Computed values

V₃Co₇ [C2/m, no. 12], -0.5% (100) biaxial strain
functional: DFT-PBEsol
average volume per atom: 10.5 Å³ per atom

ilmenite nickel(II) titanate, at 4 GPa
functional: DFT-PBEsol
remark: doubtful
average electron effective mass: 2.07 mₑ